First-principles data

Formula	Space group	Theory	Fermi-level density of states [per eV per atom]
Zr3NiIr2Zn2Ga	Amm2	r²SCAN	0.64
hexagonal CeCuPb	P63/mmc, hexagonal	r²SCAN	0.13
tetragonal Nb2Ni9Cu	P4/mmm, tetragonal	r²SCAN	0.43
orthorhombic MoCr2MnB4	Pmm2, orthorhombic	r²SCAN	0.49